In2Ga2P3Bi (R3m); PET-OMAD-S (machine-learned potential); bulk elastic modulus 58 GPa
TaV3Ge2C2 (P3m1, #156); PBEsol; bulk elastic modulus 204 GPa
MoAlO4 (Cmmm, #65); HSE06; bulk elastic modulus 260 GPa
Sc4Au6CuAg (I4mm); HSE06; bulk elastic modulus 119 GPa
Be3SO2 (Cmc21, #36); rVV10; bulk elastic modulus 154 GPa
In2GaAsP2 (Cm, #8); PET-OMat-S (machine-learned potential); bulk elastic modulus 40 GPa
Ti3AgN2 (P63/mmc, #194); PBEsol; bulk elastic modulus 182 GPa
MgCdSe2 (I-42d, #122); r2SCAN; bulk elastic modulus 51 GPa